1. bare Ta(110), reaction OMe* + H* → MeOH (ligand's removal by adsorbed hydrogen; following MeOH → OMe* + H*), 1.23 nm² cell: r2SCAN+rVV10 Bader charge of the reacting O atom at the transition state -1.23 e, Bader charge of the reacting H atom at the transition state 0.36 e